Calculated properties

Compound; System; Functional; Remark; Ge 3d5/2 core-level binding energy (CLBE, from the surface's pre-adsorption vacuum level, aligned to one measured peak) [eV]; EB(Ge 3d5/2) − EB(substrate Ge 3d5/2) [eV]
Ge(111), with one H on each top Ge atom; "surface Ge atom (bonded to 3 Ge, and to Mo of the adsorbate; level with the adsorbate-free surface's top heavy atom) beside the adsorbed product of the step Ge-H* + MoO2Cl2 → Ge-MoO2Cl* + HCl, coverage 0.80 per nm²"; HSE06 ΔSCF on r2SCAN+rVV10 geometries; "its lab check passed, but had no case like this; a 3p hole stands in for the 3d one; the product may have lower forms"; 33.86; 0.05